DFT results

CdHgZn2S4 (No. 156) by PBEsol → lowest optical phonon frequency at Γ (imaginary shown as negative) 25.64 cm^-1
HfZrRu2As2 (P-4m2) by PET-OMAD-S (machine-learned potential) → lowest optical phonon frequency at Γ (imaginary shown as negative) 73.83 cm^-1
CdZn2SeTe2 (No. 44) by PBEsol → lowest optical phonon frequency at Γ (imaginary shown as negative) 46.33 cm^-1, Tr(κL)/3 at 300 K 7.136 W/(m·K), direction-averaged lattice contribution to the thermal conductivity at 300 K with every element isotopically pure 7.308 W/(m·K)
VPd (Pmma) by optPBE-vdW → lowest optical phonon frequency at Γ (imaginary shown as negative) 53.84 cm^-1
FeCoB2 (No. 44) by r2SCAN → lowest optical phonon frequency at Γ (imaginary shown as negative) 245.0 cm^-1
Sr2AsI (R-3m) by r2SCAN → lowest optical phonon frequency at Γ (imaginary shown as negative) 57.07 cm^-1
Mg2Pd3In (No. 166) by HSEsol → lowest optical phonon frequency at Γ (imaginary shown as negative) -34.59 cm^-1
MgHg6Se5Te2 (No. 160), (0001) in-plane biaxial strain of -1.6% by r2SCAN → lowest optical phonon frequency at Γ (imaginary shown as negative) 13.06 cm^-1